rhombohedral VI3 (R-3, #148) by rev-vdW-DF2 (remark: open d shells are described poorly without a U) -> energy of a P3112 polymorph relative to this structure 0.002 eV per atom, energy of a P63/mcm polymorph relative to this structure 0.000 eV per atom